First-principles data

Crystal & Symmetry & Case & Functional & Distance from the B atom to its nearest neighbour, N (charge +6) [Å] & Displacement of the B atom from the lattice site (charge +6) [Å] & Distance from the B atom to its nearest neighbour, N (charge +5) [Å] & Displacement of the B atom from the lattice site (charge +5) [Å] & Displacement of the B atom from the lattice site (charge +4) [Å] \\
\hline
ScAl7N8 & Cm & point defect B(N), ordered-alloy cell, site 2a, Al coordination number 4, mean interatomic distance to these Al atoms 1.94 Å & r2SCAN & 1.46 & 2.29 & 1.47 & 2.27 & 2.20 \\